Within GFN1-xTB (tight binding), trigonal W2Mo2S7Te (#156) is found to have a conduction-band effective mass of 0.89 m0.
Within PBEsol, tetragonal TiTaAl2 (#123) is found to have an E_f of -0.32 eV atom⁻¹.